Simulation summary

Within DFT-r2SCAN, UNi4In (space group F-43m, No. 216) is found to have a U 6d PDOS per atom integrated over occupied states of 3.4, an occupied U 6d band centre relative to E_F of -3.38 eV, a U 5f PDOS per atom integrated over occupied states of 2.9, an occupied U 5f band centre relative to E_F of -0.95 eV, a Ni 3d PDOS per atom integrated over occupied states of 8.8 and an occupied Ni 3d band centre relative to E_F of -2.02 eV. C18H14N2O4S (space group P-1, No. 2) was studied in r2SCAN+rVV10, where its N 2p PDOS per atom integrated over occupied states equals 3.6, its N 2p-band center vs. VBM (occupied states) equals -4.14 eV, its S 3p PDOS per atom integrated over occupied states equals 3.9 and its S 3p-band center vs. VBM (occupied states) equals -2.90 eV. LaPd3Au9 (space group C2/m, No. 12) was studied in DFT-r2SCAN, where its La 5d PDOS per atom integrated over occupied states equals 1.9, its occupied La 5d band centre relative to E_F equals -3.62 eV, its La 4f PDOS per atom integrated over occupied states equals 0.2, its occupied La 4f band centre relative to E_F equals -2.57 eV, its Pd 4d PDOS per atom integrated over occupied states equals 9.4 and its occupied Pd 4d band centre relative to E_F equals -2.54 eV. Ba3Zn3In8 (space group Immm, No. 71) was studied in DFT-r2SCAN, where its Ba 5p PDOS per atom integrated over occupied states equals 5.9, its occupied Ba 5p band centre relative to E_F equals -13.81 eV, its Zn 3d PDOS per atom integrated over occupied states equals 10, its occupied Zn 3d band centre relative to E_F equals -7.41 eV, its In 5s PDOS per atom integrated over occupied states equals 1.3 and its occupied In 5s band centre relative to E_F equals -5.44 eV. Within DFT-r2SCAN, Ba3OsN3 (space group P63/m) is found to have a Ba 5p PDOS per atom integrated over occupied states of 6.0, a Ba 5p-band center vs. VBM (occupied states) of -13.70 eV, an Os 5d PDOS per atom integrated over occupied states of 5.9, an Os 5d-band center vs. VBM (occupied states) of -4.18 eV, a N 2p PDOS per atom integrated over occupied states of 4.3 and a N 2p-band center vs. VBM (occupied states) of -3.68 eV. KLiCu2Cl4 (space group I222, No. 23) was studied in r2SCAN+rVV10, where its K 3p PDOS per atom integrated over occupied states equals 6.0, its K 3p-band center vs. VBM (occupied states) equals -13.67 eV, its Cu 3d PDOS per atom integrated over occupied states equals 9.8, its Cu 3d-band center vs. VBM (occupied states) equals -1.48 eV, its Cl 3p PDOS per atom integrated over occupied states equals 5.7 and its Cl 3p-band center vs. VBM (occupied states) equals -4.23 eV. Within r2SCAN+rVV10, C18H20 (space group P21/c, No. 14) is found to have a C 2p PDOS per atom integrated over occupied states of 3.2, a C 2p-band center vs. VBM (occupied states) of -4.41 eV, a H 1s PDOS per atom integrated over occupied states of 0.7 and a H 1s-band center vs. VBM (occupied states) of -4.69 eV. BaNiF6 (space group R-3m, No. 166) was studied in r2SCAN+U, where its Ba 5p PDOS per atom integrated over occupied states equals 6.0, its Ba 5p-band center vs. VBM (occupied states) equals -8.80 eV, its Ni 3d PDOS per atom integrated over occupied states equals 7.7, its Ni 3d-band center vs. VBM (occupied states) equals -3.44 eV, its F 2p PDOS per atom integrated over occupied states equals 5.6 and its F 2p-band center vs. VBM (occupied states) equals -1.69 eV.